DFT results

- 2H-MoS2 (P63/mmc), C_i center: HSE06 (remark: a lower state may be missing; this method missed its lab check) transition level above valence band (0/-1) 0.75 eV, transition level below conduction band (0/-1) 0.70 eV
- hydroxylated (101) surface of α-cristobalite SiO2, 4.9 OH nm⁻², all single silanols, reaction O-AlMe2* + NH3 → O-AlMe(NH2)* + CH4 (co-reactant's ligand exchange; following O-H* + AlMe3 → O-AlMe2* + CH4; the grafted Al is bonded to one O and one OH of the surface), lateral cell area of 1.63 nm²: r2SCAN+rVV10 (remark: this method missed its lab check on barriers) activation barrier (from the adsorbed state) 0.84 eV, transition-state energy (relative to the separated reactants) -0.16 eV, reverse barrier (from the adsorbed products) 0.45 eV
- gas-phase dissociative ionization e⁻ + C5Me5H → C9H13 (SMILES CC1=C(C)C(C)=C(C)[CH]1) + CH3⁺ + 2 e⁻, parent molecule: pentamethylcyclopentadiene: B2GP-PLYP-D3(BJ)//ωB97X-D3(BJ) (remark: this method's mean absolute error is over its lab check's limit) thermochemical threshold energy at 0 K 12.60 eV
- wurtzite-structure GaN with 8.33% of its cation sites occupied by In, (0001) film, εxx = εyy = -2%, single SQS cell (Ga44In4N48): PBEsol (remark: not checked against measurements) lattice constant a 3.148 Å, lattice constant c 5.283 Å
- beta-Si3N4, Ta_i center, charge +2, spin 3/2, about S6 symmetry, nucleus: Si with 4 N at 1.72 to 1.79 Å, 3.47 Å from the atom with the most spin, mean of 6 alike: PBEsol on HSE06 geometries net spin on the atom (in its Voronoi cell) 0.010 electrons
- reaction TiCp(NH)Cl* → TiCpNCl* + H* on N/Ti-terminated TiN(100): r2SCAN+rVV10//rev-vdW-DF2 (remark: the same calculation in rev-vdW-DF2 missed its lab check) activation barrier from the adsorbed reactant 1.51 eV
- single gas-phase pair of neutral P and Sr atoms, lowest state found, E(AB) − E(A) − E(B): scalar-relativistic LDA (remark: not checked against measurements) interaction energy (1.8 Å apart) 3.038 eV, interaction energy (2 Å apart) 0.068 eV, interaction energy (2.2 Å apart) -1.236 eV, interaction energy (2.4 Å apart) -1.794 eV
- atomic H adsorbed on bare GaAs(110), coverage 0.74 per nm²: rev-vdW-DF2//r2SCAN+rVV10 (remark: the same calculation in r2SCAN+rVV10 missed its lab check) adsorption energy (negative if bound) -1.73 eV, adsorption energy (against half a free H2 molecule) 0.70 eV
- thermal ALD of Mo on Mo(110) using Mo(CO)6 and CH3CH2OH, doses: 10 Pa for 2 s then 100 Pa for 10 s, with 5 s purges: a mean-field microkinetic model on rev-vdW-DF2 (worse than guessing on published processes) (remark: this model missed its lab check; the model has no sink for the precursor's carbon, so any that stays limits growth; saturation is unsure, as dense layers rebuild the surface; no growth of Mo, with solid C favoured; that may be false, as this functional puts deposition too far uphill; the precursor alone deposits more if its residues can form a compound; a gap in growth may be false, as a full layer can jam in the model) net Mo growth per cycle (300 °C) 0.084 atoms/nm²
- solid Ga2(dmae)2(Me)4, molecular crystal, space group Pna21, hypothetical packing copied from the In analogue: r2SCAN+rVV10//rev-vdW-DF2 (remark: the same calculation in rev-vdW-DF2 missed its lab check on differences between like compounds; melting and decomposition are ignored) log10 of the vapor pressure in Pa (25 °C) -2.7, log10 of the vapor pressure in Pa (50 °C) -1.1, log10 of the vapor pressure in Pa (100 °C) 1.4, log10 of the vapor pressure in Pa (150 °C) 3.2, sublimation temperature at a vapor pressure of 1 Torr 392 K
- CH3CH2CH2(a) → CH3CH2CH(a) + H(a) on the Al-terminated (110) face of Al3Ti: optB88-vdW//rev-vdW-DF2 (remark: not checked against measurements) reaction energy (each species adsorbed separately) 0.23 eV
- bare (0001) face of ruthenium, reaction RuO4 → RuO3* + O* at a full inhibitor layer of butanal (bound by butanal → C4H7O* + ½ H2; 3.8 per nm²), slab cell with a surface area of 1.57 nm²: r2SCAN+rVV10 (remark: the inhibitors move aside, over an unknown barrier) Bader charge of the reacting O atom at the transition state -0.94 e
- 180° domain wall on (010) in polar orthorhombic (Pca21) ZrO2, with the tetragonal pattern reversed and the polar layers shifted by half a cell, strained across the polar axis by 0% along a and +3% along b: r²SCAN (remark: not checked against measurements) change in polarization across the wall (with oxygen staying in its cation tetrahedron) 92.8 μC/cm²
- amorphous InGaZnO4 with 6.9 OH per nm², reaction O-H* + AlMe3 → O-AlMe2* + CH4 (first ligand exchange), 1.16 nm² cell: r2SCAN+rVV10 (remark: not checked against measurements; one patch of a glass that a learned potential made) adsorption energy before reaction (negative if bound) -1.86 eV, reaction energy (from the separated reactants to the separated products) -3.04 eV, reaction energy (from the separated reactants to the separated products, at the best site found) -3.15 eV, reaction energy (from the separated reactants to the adsorbed products, before desorption) -3.33 eV, desorption energy of the gaseous product 0.29 eV
- threefold-coordinated Ga atom with one dangling bond and three N neighbours, near the interface between Si3N4 and the polar faces of GaN, 0.6 Å into the GaN from interface 1, the Ga face, (0001), of GaN against Si3N4, total charge 0, reaction: Ga-H + H′2 → Ga-H′ + HH′: HISS (remark: one path at one site in one model; the H2 is bound to the site; not checked against measurements) forward barrier 0.72 eV, reverse barrier 0.10 eV, reaction energy (final less initial state) 0.62 eV
- the gas-phase dissociation IrF2(NH2) → IrF2 + NH2: CCSD(T)//ωB97X-D3(BJ) (remark: not checked against measurements) bond dissociation energy at 0 K 2.70 eV